First-principles data

| crystal | space group | theory | min. Y–1NN distance [Å] | longest Y bond length in the first coordination shell [Å] |
|---|---|---|---|---|
| monoclinic Y2O3 | C2/m | r²SCAN | 2.186 | 2.710 |
| ordered ZnYCuAs1.5P0.5 | Cm, No. 8 | r²SCAN | 2.832 | 3.537 |